{"compound": "adlayer of N(CH3)2 on the Al-terminated (110) facet of ZrAl3 in the D0₂₃ structure", "system": "surface cell area 1.47 nm²", "method": "optB88-vdW//rev-vdW-DF2", "remark": "not checked against measurements; the surface itself rearranges; may be far too high, as forms that rebuild the surface were set aside", "adlayer formation energy per adsorbate at 6.8 nm⁻², from CH4(g), NH3(g) and H2(g) [eV]": 1.59}
{"compound": "an adlayer of CHC on Al/Cu-terminated θ-CuAl2(101)", "system": "1.41 nm² cell", "method": "RPBE//rev-vdW-DF2", "remark": "not checked against measurements", "average formation energy per adsorbate at a coverage of 0.7 nm⁻², relative to gas-phase CH4 and H2 [eV]": 4.15, "average formation energy per adsorbate at a coverage of 2.8 nm⁻², relative to gas-phase CH4 and H2 [eV]": 3.92, "average formation energy per adsorbate at a coverage of 4.3 nm⁻², relative to gas-phase CH4 and H2 [eV]": 3.88}
{"compound": "C2H5 adlayer on the Al-terminated Ni2Al3(10-11) surface", "system": "surface cell area 1.21 nm²", "method": "RPBE//rev-vdW-DF2", "remark": "not checked against measurements", "average formation energy per adsorbate at a coverage of 6.6 nm⁻², relative to gas-phase CH4 and H2 [eV]": 1.72, "average formation energy per adsorbate at a coverage of 8.3 nm⁻², relative to gas-phase CH4 and H2 [eV]": 2.03}
{"compound": "adlayer of RuCp on Al/Ru-terminated RuAl(110)", "system": "surface cell area 1.01 nm²", "method": "RPBE//rev-vdW-DF2", "remark": "not checked against measurements", "adlayer formation energy per adsorbate at 1.0/nm², with bulk Ru, gaseous CH4 and gaseous H2 as reference states [eV]": 6.06, "adlayer formation energy per adsorbate at 2.0/nm², with bulk Ru, gaseous CH4 and gaseous H2 as reference states [eV]": 6.21, "adlayer formation energy per adsorbate at 3.0/nm², with bulk Ru, gaseous CH4 and gaseous H2 as reference states [eV]": 6.41, "adlayer formation energy per adsorbate at 3.9/nm², with bulk Ru, gaseous CH4 and gaseous H2 as reference states [eV]": 6.69}
{"compound": "rhodium (100) surface with adsorbed SiF", "system": "surface cell area 1.16 nm²", "method": "optB88-vdW//rev-vdW-DF2", "adlayer formation energy per adsorbate at 13.8 nm⁻², from HF(g), SiH4(g) and H2(g) [eV]": -2.87}
{"compound": "an adlayer of OH on Al/Cu-terminated η2-CuAl(001) (axes b < c < a)", "system": "1.23 nm² cell", "method": "rev-vdW-DF2", "remark": "not checked against measurements; the surface itself rearranges", "average formation energy per adsorbate at a coverage of 4.1 nm⁻², relative to gas-phase H2O and H2 [eV]": -1.54, "average formation energy per adsorbate at a coverage of 6.5 nm⁻², relative to gas-phase H2O and H2 [eV]": -1.52}